Computed values

interstitial O atom in the vicinity of the a-Al2O3/a-InGa3Zn2O8 interface, 0.2 Å from interface 1 inside amorphous Al2O3, coordinated by 1 Ga + 1 O in the +1 charge state and by 2 Ga + 1 Zn in the -2 state; HSE06 (remark: one site in one model; a metastable level; its depth differs with its charge; this method missed its lab check; includes rebonding); charge transition level above the a-InGa3Zn2O8 VBM for -1 → -2, at the fixed geometry of the initial charge state 3.85 eV; ionic relaxation energy in charge state -2 after a vertical transition from charge state -1 1.99 eV; charge transition level above the a-InGa3Zn2O8 VBM for -2 → -1, at the fixed geometry of the initial charge state 0.29 eV; ionic relaxation energy in charge state -1 after a vertical transition from charge state -2 1.56 eV; mass-weighted distortion ΔQ (-1/-2) 13.9 amu^½ Å